Calculated properties

We ran r2SCAN+rVV10 on a C atom (in a molecule with no bond to the surface; bonded to H and 2 C; one of 3 alike) of intact adsorbed pyridine on α-cristobalite SiO2 (101) with silanol number α_OH = 4.9 nm⁻² (single silanols) (coverage = 0.61/nm2) and found that its C–H bond length is 1.08 Å, its lower end of the C–C bond-length range is 1.38 Å, its d_max(C–C) is 1.39 Å and its height above the topmost non-hydrogen atom of the adsorbate-free surface is 2.3 Å.